First-principles data

## (0001)-oriented wurtzite-type Al₀.₆₇Sc₀.₃₃N between Ru(0001) electrodes at zero bias, monodomain film with 10 cation planes and abrupt contacts, chemically ordered with the minority cation in zigzag chains, lattice mismatch taken up by straining the hcp Ru
PBEsol on r2SCAN+rVV10 geometries results
remark: not checked against measurements
out-of-plane electric field in the film (negative if it opposes the polarization): 1.4 MV/cm